Simulation summary

hafnium titanium vanadium oxide HfTiV2O8 (Imm2)
functional: HSE06
highest spin magnetic moment among all atomic sites: 1.417 μ_B

titanium selenide Ti5Se4 (I4/m), Sr incorporated on the Ti sublattice (SrTi) (12-fold site), substituted fraction x = 1/15
functional: r²SCAN+D3(BJ)
density of electronic states g(E) within roughly 0.4 eV on either side of the Fermi level: 0.779 states/eV per atom

YScCSe (R3m), (11-20) facet, 8.9 Å thick film
functional: r²SCAN+rVV10
γ_surf: 1.56 J/m²

V-Pd compound VPd3 (Pm-3m), Y incorporated on the vanadium sublattice (Y_V), substituted fraction x = 1/8
functional: optB88-vdW
density of electronic states g(E) within roughly 0.4 eV on either side of the Fermi level: 0.952 states/eV per atom
DOS spin polarization near EF: 67.15 %
total spin moment ms of the cell: 8.443 μ_B
highest spin magnetic moment among all atomic sites: 1.429 μ_B

Ta-Ru compound Ta2Ru (P4/mmm)
functional: AM05
remark: doubtful: it includes the strain energy of another functional's geometry
formation enthalpy: -0.25 eV/atom

magnesium tantalum nitride MgTaN2 (I4_1/amd), (101) facet, 11.5 Å thick film
functional: MS-B86bl
density of electronic states g(E) within roughly 0.2 eV on either side of the Fermi level: 0.258 states/eV per atom

LaY4P5 (Immm), (001) surface, 10.0 Å film
functional: PBEsol
γ_surf: 1.64 J/m²

calcium phosphide CaP4 (P2_1/c), (010) facet, 5.2 Å thick film
functional: r²SCAN
computed Eg (direct): 0.764 eV

Mn3Ir2Pt10Ga (Pmm2), far pair
functional: HSE06
density of electronic states g(E) within roughly 0.4 eV on either side of the Fermi level: 0.480 states/eV per atom
DOS spin polarization near EF: 14.48 %
total spin moment ms of the cell: 13.45 μ_B
highest spin magnetic moment among all atomic sites: 4.307 μ_B

TeSe2 (R-3m), freestanding sheet, 1L
functional: r²SCAN+D3(BJ)
cleaving energy: 0.32 J/m²

Nb-Cr-Fe-Ru compound Nb2CrFe2Ru (C2/m)
functional: SCAN+rVV10
remark: doubtful
net magnetic moment μ: 0.40 μ_B/atom

Ti2Pt9In (P4/mmm), neutral Ti vacancy, 24-atom cell, from the pure elements
functional: OFR2
remark: doubtful: it includes the strain energy of another functional's geometry
formation energy: 4.46 eV